First-principles data

| Formula | Symmetry | System | Method | Mean radial displacement of the defect's first coordination shell (positive outward) [Å] | Maximum displacement of a host atom from its unrelaxed position [Å] |
|---|---|---|---|---|---|
| SrCuGaSi2 | I-4m2 | neutral V_Ga, 25-atom cell | r2SCAN meta-GGA | 0.001 | 0.159 |
| FeMn2S4 | Cm | neutral V_S (site 3 of 3), 28-atom cell | DFT (PBEsol) | 0.341 | 0.444 |
| La2Pd3RuGe4 | P-4m2 | neutral Ru_Pd (5-fold site), 30-atom cell | r2SCAN meta-GGA | -0.045 | 0.090 |
| Mo3VS6Se2 | P3m1 | neutral S_Se (site 1 of 2), 36-atom cell | r2SCAN+D3(BJ) | -0.037 | 0.040 |
| Ga6AlAs6Sb | R3m | neutral Ga vacancy (site 6 of 6), 42-atom cell | r2SCAN meta-GGA | -0.518 | 2.164 |
| B6N3P2As | P3m1 | neutral V_As, 48-atom cell | r2SCAN meta-GGA | -0.135 | 0.299 |
| ScRhNi2B | P4/mmm | neutral Rh vacancy, 30-atom cell | r2SCAN meta-GGA | -1.066 | 1.066 |
| RhAg8 | I4/mmm | neutral V_Ag (next to 10 Ag and 2 Rh), 27-atom cell | r2SCAN meta-GGA | -0.038 | 0.130 |
| ThIrSi3 | I4mm | neutral Si_Ir, under -2% of biaxial strain in the (001) plane (on the ordered crystal's own axes), 25-atom cell | DFT (PBEsol) | 0.028 | 0.283 |
| PdAu6Cu | P4/mmm | neutral Au-on-Cu antisite, 32-atom cell | r2SCAN meta-GGA | 0.047 | 0.055 |
| TiIr2Co3Al2 | P-4m2 | neutral V_Co (14-fold site), 32-atom cell | r2SCAN meta-GGA | -0.029 | 0.150 |
| ordered In0.375Ga0.125Al0.5P | Pm | neutral V_P (site 3 of 8), 32-atom cell | r2SCAN meta-GGA | -0.097 | 0.430 |
| Sn2Si6C7Ge | Cm | neutral V_Sn (site 2 of 2), 32-atom cell | r2SCAN meta-GGA | 0.099 | 0.222 |
| NbAuAl2 | P4/mmm | neutral Al_Nb, 32-atom cell | r2SCAN meta-GGA | -0.028 | 0.114 |
| CsCrVCl6 | P312 | neutral v_Cl, 27-atom cell | r2SCAN meta-GGA | 0.191 | 0.409 |
| Fe2CoNi3 | Cmmm | neutral V_Co, 36-atom cell | r2SCAN meta-GGA | -0.024 | 0.078 |
| Ga5AlN5As | Cm | neutral N vacancy (site 2 of 5), 36-atom cell | r2SCAN meta-GGA | -0.047 | 0.327 |
| La8AuZn2 | P-1 | neutral V_Zn, 33-atom cell | r2SCAN meta-GGA | -0.058 | 0.901 |
| Ga3AlN3As | Pm | neutral V_N (site 4 of 6), 32-atom cell | r2SCAN meta-GGA | -0.031 | 0.372 |
| SrY2F8 | P4/mmm | neutral F vacancy, 33-atom cell | DFT (PBEsol) | -0.018 | 0.089 |
| Mg14CuAl | P-6m2 | neutral V_Mg (next to 2 Al and 10 Mg), 48-atom cell | r2SCAN meta-GGA | -0.037 | 0.111 |
| elpasolite Rb2KNiF6 | - | neutral V_K, 40-atom cell | r2SCAN meta-GGA | 0.084 | 0.385 |
| Rb5CoTeO2 | P4/mmm | neutral V_Rb (10-fold site), 36-atom cell | r2SCAN meta-GGA | 0.084 | 0.245 |
| MgCdSe2 | P3m1 | neutral Se vacancy (site 6 of 6), 48-atom cell | r2SCAN meta-GGA | -0.214 | 0.407 |
| Cd2Hg2Zn3Te7 | Cm | neutral V_Cd (site 1 of 2), 42-atom cell | r2SCAN meta-GGA | -0.273 | 0.305 |
| InGaSb2 | Pm | neutral In vacancy (site 3 of 3), 24-atom cell | r2SCAN meta-GGA | -0.340 | 0.394 |
| MgSc3N | P1 | neutral V_Sc (site 2 of 6), 30-atom cell | r2SCAN meta-GGA | 0.160 | 0.185 |
| MgCd2Zn3O6 | Pm | neutral Zn_Cd (site 1 of 2), 24-atom cell | r2SCAN meta-GGA | -0.165 | 0.219 |
| In2GaAl4P7 | Imm2 | neutral V_In, 28-atom cell | r2SCAN meta-GGA | -0.187 | 0.321 |
| YSc2InN4 | P2/m | neutral V_N (next to 2 In, 3 Sc and 1 Y), 32-atom cell | r2SCAN meta-GGA | 0.044 | 0.140 |
| Hf4PtSe6Te4 | P3m1 | neutral Pt-on-Se antisite (site 4 of 6), 45-atom cell | r2SCAN+D3(BJ) | -0.098 | 0.112 |
| Pt3TeSSe4 | P3 | neutral Te-on-Se antisite (site 2 of 2), 27-atom cell | r2SCAN+rVV10 | -0.004 | 0.073 |